* methylated amorphous SiO2 (a model of SiOCH), with 2.8 Si-CH3 and 1.4 OH per nm², reaction [C4H9O3P]H* + Ru(EtCp)(dmpd) → [C4H9O3P]Ru(EtCp)* + Hdmpd (Ru(EtCp)(dmpd) = (2,4-dimethylpentadienyl)(ethylcyclopentadienyl)ruthenium) at a full inhibitor layer of butylphosphonic acid (bound by BuPO3H2 + OH* → PC4H10O3* + H2O; 0.7 per nm²), 1.45 nm² cell, gas at 10 Pa: transition-state theory on r2SCAN+rVV10 (remark: not checked against measurements; from a constrained structure, not a true saddle; one patch of a glass that a learned potential made; the slab may have a lower form; the top may be a constrained point on the way into the layer; with estimated vibrations) log10 of the net rate per site in s⁻¹, ignoring competing reactions (150 °C) -11.7, log10 of the net rate per site in s⁻¹, ignoring competing reactions (250 °C) -9.7, log10 of the net rate per site in s⁻¹, ignoring competing reactions (350 °C) -8.4